| Crystal | Space group | System | Theory | Remark | Result |
|---|---|---|---|---|---|
| CaSiS3 | #221 | - | WC | - | density of states within about 0.2 eV of the Fermi level 0.372 states/eV per atom; shear modulus (Hill average) 41.18 GPa; Young's modulus (Hill average) 105.0 GPa; elastic constant C11 137.3 GPa; elastic constant C12 48.29 GPa; elastic constant C44 39.09 GPa |
| Cr4AgZnSe8 | #216 | - | r²SCAN | - | bulk modulus 75 GPa |
| strontium dioxide | #15 | shear strain of +2.25% between the [010] and [001] directions | GGA-PBEsol | doubtful: the differences between the cells may be largely numerical noise or rounding | hole mass (harmonic mean over directions) 1.641 m_e |
| Al3NbO7 | Pnma | - | GGA-PBEsol | - | hole mass (harmonic mean over directions) 3.384 m_e |
| W2MoSe6 | P-6m2 | -0.75% biaxial strain in the (0001) plane | r2SCAN+D3(BJ) | - | hole mass (harmonic mean over directions) 0.957 m_e; energy relative to the unstrained cell 1.827 meV/atom; mean in-plane stress, positive in tension -1.774 GPa |
| RhPdAs | #129 | uniaxially strained by +0.8% along [100] | HSE | - | calculated band gap 0.00 eV |
| HfSn2Se6 | #148 | (0001) biaxial strain, ε = -2% | r2SCAN+D3(BJ) | - | volume 25.6 Å³/atom |
| wurtzite-derived zinc silicon nitride | - | shear strain of +1.8% between the [100] and [010] directions | DD-RSH-CAM | - | calculated band gap 5.51 eV |